## amorphous Si60Y40 oxide
DFT-r2SCAN results
remark: a learned potential made the glass
εs: 9.668

## non-crystalline Hf0.43La0.38Al0.19O1.123N0.395
DFT-r2SCAN results
remark: a learned potential made the glass
εs: 21.025

## non-crystalline Ge38Sb13Te30S19
DFT-r2SCAN results
remark: a learned potential made the glass
εs: 28.943

## amorphous Ge18Te72Se10
r2SCAN+rVV10 results
remark: a learned potential made the glass
ε(0): 39.8

## amorphous La89Mg11 oxide
DFT-r2SCAN results
remark: a learned potential made the glass
εs: 26.205

## amorphous Si73Ca27 oxide
DFT-r2SCAN results
remark: a learned potential made the glass
εs: 6.479

## non-crystalline Si0.65Al0.3Ca0.05O0.686N0.743
DFT-r2SCAN results
remark: a learned potential made the glass
εs: 8.311

## non-crystalline Ge33Te13Se54
DFT-r2SCAN results
remark: a learned potential made the glass
εs: 10.671

## non-crystalline 57SnO2·26ZnO·17GeO2
DFT-r2SCAN results
remark: a learned potential made the glass
εs: 13.397

## non-crystalline 61.7ZrO2·14.3La2O3·24SiO2
DFT-r2SCAN results
remark: a learned potential made the glass
εs: 19.409

## non-crystalline 60Al2O3·40SiO2
DFT-r2SCAN results
remark: a learned potential made the glass
εs: 7.873

## non-crystalline Hf0.34Al0.31Si0.29La0.06O1.483N0.222
DFT-r2SCAN results
remark: a learned potential made the glass
εs: 11.787

## non-crystalline 34.4Ga2O3·21.9In2O3·26.6ZnO·17.2SnO2
DFT-r2SCAN results
remark: a learned potential made the glass
εs: 13.661

## non-crystalline Si41B23C25H11 (density 2.275 g/cm³)
DFT-r2SCAN results
remark: a learned potential made the glass
εs: 13.103

## amorphous Ta84Zr16 oxide
DFT-r2SCAN results
remark: a learned potential made the glass
εs: 18.406

## amorphous Si56Ca44 oxide
DFT-r2SCAN results
remark: a learned potential made the glass
εs: 7.508

## non-crystalline 95.8HfO2·4.2Al2O3
DFT-r2SCAN results
remark: a learned potential made the glass
εs: 19.106

## non-crystalline (ZrO2)0.91(HfO2)0.09
DFT-r2SCAN results
remark: a learned potential made the glass
εs: 25.387

## non-crystalline 30.7Nb2O5·49.7TiO2·19.6SiO2
DFT-r2SCAN results
remark: a learned potential made the glass
εs: 18.544

## non-crystalline 71.8SiO2·17.9Na2O·10.3B2O3
DFT-r2SCAN results
remark: a learned potential made the glass
εs: 5.029

## non-crystalline 90.1TiO2·9.9La2O3
DFT-r2SCAN results
remark: a learned potential made the glass
εs: 29.845

## non-crystalline 50Al2O3·50Ta2O5
DFT-r2SCAN results
remark: a learned potential made the glass
εs: 11.727

## amorphous Hf61Al25Zr9Sc5 oxide
DFT-r2SCAN results
remark: a learned potential made the glass
εs: 17.754

## amorphous Si69Al13Mg10B8 oxynitride with 7% N
DFT-r2SCAN results
remark: a learned potential made the glass
εs: 5.006

## amorphous Si62Ge24B14 oxide
DFT-r2SCAN results
remark: a learned potential made the glass
εs: 4.279

## amorphous Ge40Se60
DFT-r2SCAN results
remark: a learned potential made the glass
εs: 13.001

## non-crystalline 24.2Ta2O5·41TiO2·34.8ZrO2
DFT-r2SCAN results
remark: a learned potential made the glass
εs: 22.511

## non-crystalline 29.9Nb2O5·42.9HfO2·27.3TiO2
DFT-r2SCAN results
remark: a learned potential made the glass
εs: 22.111

## non-crystalline Si44N23H33 (density 2.417 g/cm³)
DFT-r2SCAN results
remark: a learned potential made the glass
εs: 10.686

## non-crystalline Ge37Te34Se29
DFT-r2SCAN results
remark: a learned potential made the glass
εs: 17.569

## non-crystalline 55Al2O3·25.2P2O5·19.8SiO2
DFT-r2SCAN results
remark: a learned potential made the glass
εs: 5.566

## non-crystalline 67.6In2O3·12Al2O3·14.8SnO2·5.6Ga2O3
DFT-r2SCAN results
remark: a learned potential made the glass
εs: 14.896